First-principles data

reaction Ru(dmpd)* + O* → Ru* + CH3C(CH2)CHC(CH3)CH2O* on Ru(0001), dmpd: 2,4-dimethylpentadienyl
functional: RPBE//rev-vdW-DF2
remark: the saddle is only one stage's, and another may be higher; DFT didn't follow the whole path; the saddle is mainly another motion than the bond's breaking
E_a relative to separately adsorbed reactants: 2.54 eV